First-principles data

## antiperovskite AlCSc3 in Pm-3m, #221, neutral C monovacancy (V_C), 40-atom supercell, referenced to the pure elements
PBE results
formation energy E_f: 1.75 eV

## trigonal C3Ge2Si4Sn in P3m1, #156, neutral C monovacancy (V_C) (site 2 of 3), 30-atom supercell, referenced to the pure elements
revTPSS results
remark: doubtful: it includes the strain energy of another functional's geometry
formation energy E_f: -0.12 eV

## rhombohedral Cd2Ga3InO8 in R-3m, #166, neutral Cd on the Ga site (Cd_Ga), 28-atom supercell, referenced to the pure elements
r2SCAN results
remark: doubtful: it includes the strain energy of another functional's geometry
formation energy E_f: 3.66 eV

## orthorhombic NiP4Si3 in Fmm2, #42, neutral Li interstitial (Li_i), referenced to the elemental phases, 32 atoms per supercell, biaxial ε∥ = +0.75% in (110)
MACE-MPA-0 (machine-learned potential) results
formation energy E_f: 0.50 eV

## orthorhombic BiMg2O12Sb3 in Cmm2, #35, neutral Mg monovacancy (V_Mg) (site 1 of 2), 36-atom supercell, referenced to the pure elements
r2SCAN+D3(BJ)-ATM results
formation energy E_f: 10.84 eV

## trigonal HgMgTe3Zn in P3m1, #156, neutral Cu interstitial (Cu_i), 24-atom supercell, referenced to the pure elements
WC results
remark: doubtful: it includes the strain energy of another functional's geometry
formation energy E_f: 1.28 eV

## hexagonal Al5W in P6322, #182, neutral W monovacancy (V_W), in the aluminum-rich limit, using a cell of 36 atoms
revTPSS results
remark: doubtful: it includes the strain energy of another functional's geometry
formation energy E_f: 1.95 eV

## hexagonal MoS2TaTe2 in P-6m2, #187, neutral O interstitial (O_i), 24-atom supercell, referenced to the pure elements
PBE results
remark: doubtful: it includes the strain energy of another functional's geometry
formation energy E_f: -0.30 eV

## Cd3S2Se in P31m, neutral Se vacancy, 36-atom cell, from the pure elements
PET-OMat-S (machine-learned potential) results
formation energy E_f: 2.64 eV

## HfZrSi2O8 in I-4m2, neutral O vacancy (site 1 of 2), 36-atom cell, from the pure elements
rVV10 results
remark: doubtful: it includes the strain energy of another functional's geometry
formation energy E_f: 5.57 eV

## Cu3AgBr4 in P-42m, neutral Cu-on-Ag antisite, under -2% of biaxial strain in the (001) plane (on the ordered crystal's own axes), 32-atom cell, from the pure elements
MACE-MPA-0 (machine-learned potential) results
formation energy E_f: 0.18 eV

## rhombohedral GaInPSb in R3m, #160, neutral In monovacancy (V_In), 28-atom supercell, referenced to the pure elements
r2SCAN+SOC results
remark: doubtful: it includes the strain energy of another functional's geometry
formation energy E_f: 1.59 eV